A Zn atom (bonded to 4 O at 1.93 to 2.02 Å; 3.1 Å from the defect's centre; 0.5 Å into the amorphous In3GaZn2O8 from the interface) at an O vacancy with added NH (charge +6; 0.6 Å into the amorphous In3GaZn2O8 from the interface) in a stack of all-amorphous Al2O3-on-In3GaZn2O8 stack was studied in hybrid DFT (HSE06) (remark: one small model of the interface; includes a wider rearrangement of the stack; an unsure alignment; atoms move off their sites; the passivant doesn't stay bonded at the defect), where its intrinsic-atomic-orbital (IAO) charge of Zn (ground state) equals 1.56 e.
Within hybrid DFT (HSE06), a Zn atom (bonded to 4 O at 1.93 to 2.15 Å; 3.7 Å from the defect's centre; 1.1 Å into the amorphous InGaZnO4 from the interface) at an O vacancy with added H (charge +3; 2.4 Å into the amorphous InGaZnO4 from the interface) in a stack of a-SiO2/a-InGaZnO4 stack (model 2) (remark: one small model of the interface; includes a wider rearrangement of the stack; an unsure alignment; atoms move off their sites; the passivant doesn't stay bonded at the defect) is found to have an intrinsic-atomic-orbital (IAO) charge of Zn (ground state) of 1.53 e.